First-principles data

Compound, Symmetry, Case, Theory, Remark, Result
the reaction Ir(MeCp)(chd)* → Ir(cyclo[C(CH2)CHCHCHCH])(chd)* + H* on Ir(211) precovered with 5.5 H per nm², -, "1.82 nm² cell, chd: 1,3-cyclohexadiene", harmonic transition-state theory on rev-vdW-DF2, "this method missed its lab check on clean surfaces' barriers; an adsorbate's ring lies on the surface, and has nearly left its metal; may be too fast, as any rise to the separated fragments isn't counted", decadic logarithm of the forward rate coefficient in s⁻¹ at 200 °C 8.5; decadic logarithm of the forward rate coefficient in s⁻¹ at 300 °C 9.4; decadic logarithm of the forward rate coefficient in s⁻¹ at 400 °C 10.0
Si, -, "Nᵢ-Bi(Si) pair, charge +1, spin 1/2, about Cs symmetry, nucleus: Si with 4 Si at 2.34 to 2.36 Å, 5.73 Å from the atom with the most spin, mean of 2 alike", DFT-HSE06, sensitive to the k-mesh; the isotropic part lacks core polarization, isotropic hyperfine constant a(²⁹Si) -9.04 MHz; anisotropic HF interaction constant b for ²⁹Si (defined by A∥ = a + 2b) -1.09 MHz
Ni₂Si, #62, Mo(Si), DFT-r2SCAN, not checked against measurements, heat of solution of molybdenum (references: bulk Mo and bulk Si) 2.88 eV
bare Al(111), -, "ordered monolayer of the thiol C12H23F3S (R-SH → RS* + ½ H2, R = 12,12,12-trifluorododecyl), 4.84 molecules per nm², 1 per cell", rev-vdW-DF2, this kind of calculation missed its lab check; such tilts were far too large, tail-group tilt (from surface normal) 34 degrees
amorphous GaZnO_x (Ga/Zn = 5/1), -, "Zn atom (bonded to 4 O and 1 H; to 4 O without the defect; 1.74 Å from the defect) at an O vacancy holding two H (charge 0; as two H on metals; the missing O was bonded to 3 Ga; nearest metals Ga at 1.8 Å, Ga at 2.1 Å, Ga at 2.2 Å, Ga at 3.1 Å and Zn at 3.4 Å)", HSE06 on r²SCAN geometries, such values missed their lab check; a learned potential made the glass, ⁶⁷Zn NQCC (C_Q) 18.0 MHz
reaction Ru(acac)2(CO)2* + O* → Ru(acac)(CO)2* + CH3C(O)2CHC(CH3)O* on Ru(0001) precovered with 5.0 O per nm², -, "1.59 nm² cell, acac: acetylacetonate", harmonic transition-state theory on optB88-vdW//rev-vdW-DF2, "the same calculation in rev-vdW-DF2 missed its lab check on clean surfaces' barriers; a lower path, on which other bonds change too, may exist; only an estimate, as no saddle converged; may be too fast, as any rise to the separated fragments isn't counted", "200 °C forward rate constant per site at unit coverages, log10(k/s⁻¹) 0.8; 300 °C forward rate constant per site at unit coverages, log10(k/s⁻¹) 3.1; 400 °C forward rate constant per site at unit coverages, log10(k/s⁻¹) 4.7"
amorphous GaZnO_x (Ga/Zn = 1/5), -, "O atom (bonded to 1 Ga and 3 Zn; 2.78 Å from the defect) (the higher in coupling of 2 such) at an O vacancy holding one H (charge -1; as H on metal; the missing O was bonded to 2 Ga and 1 Zn; nearest metals Ga at 1.6 Å, Zn at 2.0 Å, Ga at 2.9 Å, Zn at 3.0 Å and Zn at 3.3 Å)", LAK on r²SCAN geometries, "such values missed their lab check; a learned potential made the glass; metals trap two of the electrons, and in HSE06 such forms are almost never as stable as charge +1", nuclear quadrupole coupling constant C_Q of ¹⁷O 2.70 MHz
amorphous In-Ga-Zn-O (In:Ga:Zn = 1:4:1), -, "O atom (bonded to 1 In, 2 Ga and 1 Zn; 2.37 Å from the defect) at an O vacancy (charge +2; the missing O was bonded to 1 In, 2 Ga and 1 Zn; nearest metals Ga at 1.9 Å, Zn at 2.2 Å, In at 2.3 Å, Ga at 2.4 Å and Ga at 3.5 Å)", DFT-r2SCAN, such values missed their lab check; a learned potential made the glass; includes a lasting rearrangement of the glass, nuclear quadrupole coupling constant C_Q of ¹⁷O 3.11 MHz; EFG tensor asymmetry 0.67
α-cristobalite SiO2(101) with 4.9 single silanols per nm², -, "loss peak (mostly the O-H stretch of OH bonded to Ru and Si) in the infrared difference spectrum (after less before, reacting groups only, field normal to the surface, 20 cm-1 line width) of the step O-Ru(C5H5)* + H2O + H2O → O-Ru(OH)* + CpH + H2O (earlier: RuCp2 binds at O-H and loses Cp as CpH), 1.6 nm² cell", r²SCAN+rVV10, such values missed their lab check in r2SCAN+rVV10; the product may have lower forms, harmonic frequency 3788 cm⁻¹
Cl interstitial in 1:1:2 (In:Ga:Zn) amorphous In-Ga-Zn oxide, -, "EF = E_CBM, μ = ½E(Cl₂)", DFT-HSE06, a learned potential made the glass; not checked against measurements, "std. dev. of formation energy over sites, q = -1 0.38 eV"
"hydroxylated monoclinic HfO2(-111), with 2.3 terminal OH and 2.3 bridging OH per nm²", -, "band of the rock of CH3 bonded to In (the higher in wavenumber of 2 such; 2 modes per cell) at the reacting site after the step O-H* + InMe3 → O-InMe2* + CH4, 1.3 nm² cell", DFT-PBEsol, such values missed their lab check in r2SCAN+rVV10; another conformer than in r2SCAN+rVV10; noisy force constants; the product may have lower forms, intensity-weighted mean harmonic frequency 705 cm⁻¹
RhCl2 adsorbed on Rh(100), -, -, optB88-vdW//rev-vdW-DF2, the same calculation in rev-vdW-DF2 missed its lab check, formation energy w.r.t. Rh(s) + HCl(g) + H₂(g) -1.98 eV
clean Ni(111) single-crystal surface, -, "ordered monolayer of the amine C18H39N (R-NH2 → RNH2*, R = octadecyl), Γ = 3.85 molecules nm⁻², 1/cell", rev-vdW-DF2, this kind of calculation missed its lab check; such changes were mostly too negative, work function shift ΔΦ on coating -2.80 eV
a free-standing (0001) film of 7 cation layers cut from wurtzite (P63mc) ZnO, -, "2×2 cell, with 2 × (OH⁻ added on the positive face and H⁺ added on the negative face), doped with 1 Ca for Zn per 36 Å² cell, dopants in the outermost cation layer at the polarization's positive face", r²SCAN+rVV10, not checked against measurements, effective coordination number averaged over Ca sites 4.8; ⟨d_bond⟩ of Ca 2.292 angstrom; average atoms-in-molecules (AIM) charge on calcium 1.60 e; avg. bond-vector change (far from dopants) 0.00 angstrom
beta-Ga₂O₃, -, "Sn(Ga)-Li(Ga) pair, Ga site (6 × O, 1.94–2.07 Å), q = -1", DFT-r2SCAN, "such values missed their lab check, which had only other elements", initial-state Ga 2p core-level shift ΔEB with respect to the perfect crystal for the atom at 2.8 Å from the defect centre -0.44 eV; initial-state Ga 2p core-level shift ΔEB with respect to the perfect crystal for the atom at 4.0 Å from the defect centre -0.63 eV; initial-state Ga 2p core-level shift ΔEB with respect to the perfect crystal for the atom at 4.4 Å from the defect centre -0.73 eV; initial-state Ga 2p core-level shift ΔEB with respect to the perfect crystal for the atom at 4.7 Å from the defect centre -0.05 eV
amorphous InZnO_x (In/Zn = 1/5), -, "In atom (bonded to 6 O at 2.06 to 2.31 Å), non-defective cell, melt-quench realization 3", HSE06 on r²SCAN geometries, "such values missed their lab check, which had only other elements; a learned potential made the glass", ¹¹⁵In quadrupolar coupling constant C_Q -272 MHz
N₂H₄ on C₆H₆-precovered Mo(321) (1.2 C₆H₆/nm²), -, periodic surface cell of 1.67 square nanometres, optB88-vdW//rev-vdW-DF2, the same calculation in rev-vdW-DF2 missed its lab check on clean surfaces; the clean surface's cell may differ in width, change in adsorption energy relative to the clean surface (positive = weaker binding) 0.11 eV
amorphous InGaO_x (In/Ga = 3/1), -, "O atom (neighbours In at 2.06 Å (which has 5 O), In at 2.14 Å (5 O), In at 2.36 Å (6 O), In at 2.42 Å (6 O); 3.62 Å from the defect) at an O vacancy (charge +2; the missing O was bonded to 4 In; nearest metals In at 2.1 Å, In at 2.2 Å, In at 2.4 Å, In at 2.6 Å and In at 3.5 Å), broadening = 1 eV, energy calibrated to expt. ZnO peak", r²SCAN with a full core hole, such values missed their lab check; a learned potential made the glass; the structure isn't a minimum in HSE06, O K-edge absorption threshold (taken at a cross-section of 0.25 Mb) 531.43 eV; center of gravity of the O K-edge absorption from 528 to 548 eV 538.12 eV; O K-edge NEXAFS peak position (1st of 4) 533.1 eV; O K-edge XAS peak position (peak 2 of 4) 536.1 eV; O K-edge XANES peak position (peak 3 of 4) 538.7 eV; O K-edge XAS peak position (4th of 4 peaks) 545.6 eV
HBr adsorbate on a GaN(101̄0) slab whose top Ga each carry one F and whose top N each carry one H, -, "undissociated, 1.01 molecules/nm²", RPBE-D3//r²SCAN+rVV10, not checked against measurements, adsorption energy (negative if bound) -0.44 eV
beta-Si3N4, P63/m, "Hf on Si's site next to interstitial O, net spin 1 μB at charge -1 and 0 μB at charge -2, in a metastable form at charge -2", DD-r²SCAN, one charge is never the lowest (negative U); such values missed their lab check, emission FWHM at 0 K for electron capture in charge state -1 0.69 eV; luminescence band width at 0 K for capture of a hole by the defect with charge -2 0.53 eV
a shorted capacitor of wurtzite Ga0.67Sc0.33N (0001) between Re(0001) electrodes, -, "8 cation planes thick, ordered alloy with zigzag chains of the rarer cation, hcp Re strained to fit the film, single domain", r²SCAN+rVV10, not checked against measurements; an interface reacted, normal component of the electric field within the film (negative if directed against the polarisation) 0.8 MV/cm
"initially bare cubic TaN(100), after replacing 7.8 N per nm² by 2 O each", -, "removal of one surface atom as TaO2(g), 0.77 nm² cell", rev-vdW-DF2//r²SCAN+rVV10, "not checked against measurements; a rebuilt layer, which a real surface needn't reach; an upper bound; r2SCAN+rVV10's magnetism here may be an artefact; the slab may be too thin; the starting surface has a lower form", "E_rem, lowest value among the sites found, any ligands sourced from the surface 8.07 eV"
bare β-Mo2N(001), -, "recoil ejection of Mo from the surface, kick along the outward normal to the Mo atom, which has 2 Mo-N bonds to the surface and lies 0.43 Å below the highest atom, 1.44 nm² cell at 0 K, one trajectory after a recoil of 7.835 eV", r²SCAN molecular dynamics, -, change in potential energy ΔU at t = 14.6 fs 1.14 eV; change in potential energy ΔU at t = 27.37 fs 2.34 eV; change in potential energy ΔU at t = 44.12 fs 3.90 eV; change in potential energy ΔU at t = 63.76 fs 5.18 eV; change in potential energy ΔU at t = 89.03 fs 5.89 eV; change in potential energy ΔU at t = 122.71 fs 6.48 eV
In₂O₃ (amorphous), -, "one He atom, at one cell's bottleneck, in a ring of 3 In and 3 O atoms, centred 1.82 Å from the nearest atom of the undisturbed glass, closest contact He to O 2.03 Å, at the transition state", r²SCAN+rVV10, a learned potential made the glass, Bader charge on He -0.05 e; Δr_max of the host atoms 0.33 angstrom; glass strain energy 0.31 eV
W₂C, #162, "Fe(C), lowest-energy inequivalent site", PBEsol on r²SCAN geometries, not checked against measurements, solution energy of Fe relative to bulk Fe and diamond 3.51 eV
vapor-phase conversion of RhH(PF₃)₃ into RhH(SiH₃)₂(PF₃)₃ via Si₂H₆ oxidative addition, -, -, PW6B95-D3(BJ)//ωB97X-D3(BJ), the same calculation in ωB97M-V missed its lab check on activation energies, 298 K activation enthalpy for the singlet channel measured from the separated-reactant asymptote -6.5 kJ mol⁻¹
amorphous In-Zn oxide (In:Zn = 5:1), -, "In atom (neighbours O at 2.16, 2.16, 2.24, 2.25 and 2.34 Å; H at 1.87 Å; nearest metal Zn at 3.15 Å; 1.87 Å from the defect) at an O vacancy holding two H (charge 0; as two H on metals; the missing O was bonded to 3 In; nearest metals In at 1.8 Å, In at 2.2 Å, In at 2.3 Å, In at 3.1 Å and In at 3.3 Å)", HSE06 ΔSCF on r²SCAN geometries, not checked against measurements; a learned potential made the glass; includes a lasting rearrangement of the glass, "EB(In 3d) − ⟨EB(In 3d, defect-free film)⟩ 0.18 eV"
O vacancy with added NH near the interface of Al2O3 on As-terminated In0.5Ga0.5As(001), -, "1.0 Å into amorphous Al₂O₃ from interface 1, the upper As-terminated In₀.₅Ga₀.₅As(001) face against Al₂O₃", DFT-HSE06, one site in one model, "spin-only total magnetic moment of the supercell, charge state 0 0.00 Bohr magnetons"
[TiO(C₂H₆O₂)(H₂O)₃]²⁺ dissolved in water, -, "distorted octahedral, singlet, ligand bound by 2 alcohol OH, protonated at coordinated alcohol O ×2; ligand, in any protonation state: ethylene glycol", ωB97M-V/SMD//B3LYP-D4 with no outer waters, -, partial charge on Ti from IAO population analysis 1.45 e; intrinsic atomic orbital charge on the ethylene glycol ligand 0.38 e; net charge on the oxo O atom from IAO population analysis -0.54 e; mean IAO charge of the aqua ligands 0.24 e; IAO partial charge of the most positively charged hydrogen atom 0.457 e
C vacancy with added H near the interface of nitrided SiO2 on the polar faces of 4H-SiC, -, "3.8 Å into 4H-SiC from interface 1, Si face (0001) of 4H-SiC against nitrided SiO₂", DFT-HSE06, one site in one model; this method missed its lab check, E(+3/+1) − EV in terms of the 4H-SiC valence band edge 0.70 eV; E(+1/0) − EV in terms of the 4H-SiC valence band edge 1.89 eV
alpha-Al2O3, R-3c, "Ga on Al's site next to interstitial Cu, charge +3, spin 1, about C1 symmetry, nucleus: O with 4 Al at 1.91 to 2.13 Å and 1 Cu at 1.92 Å, 1.92 Å from the atom with the most spin", DD-PBE0 on HSE06 geometries, -, "¹⁷O isotropic hyperfine coupling constant -19.8 MHz; axial component of the ¹⁷O hyperfine tensor, (A∥ − A_iso)/2 -14.6 MHz; oxygen-17 quadrupole coupling constant (QCC) -3.33 MHz; spin-up minus spin-down electron count in the atom's Voronoi cell 0.150 electrons"
amorphous InGaO_x (In/Ga = 1/2), -, "Ga atom (bonded to 5 O; 2.36 Å from the defect) at interstitial H (charge -1; as a hydroxyl; nearest metals Ga at 2.4 Å, Ga at 2.6 Å, In at 2.6 Å, Ga at 2.7 Å and In at 3.0 Å)", DFT-r2SCAN, "not checked against measurements; a learned potential made the glass; metals trap two of the electrons, and in HSE06 such forms are almost never as stable as charge +1; without the cell's charged background, about 0.2 eV higher per unit of positive charge; with the core hole its sign may differ", "ΔEB(Ga 1s, initial state) with respect to the pristine-film Ga average 0.42 eV; initial-state ΔBE(Ga 1s) vs. the same atom without the defect 0.08 eV"